Computed values

We ran GGA-PBEsol on InGa5NPBi4 (space group Pmm2) and found that its bulk modulus is 53 GPa.